Computed values

PET-OMAD-S (machine-learned potential) gives Mg₂Si (Fm-3m) (+3% [111] uniaxial strain, lateral dimensions fixed) a strain energy E_s of 6.021 meV/atom and an axial stress under uniaxial loading (tensile positive) of 2.956 GPa.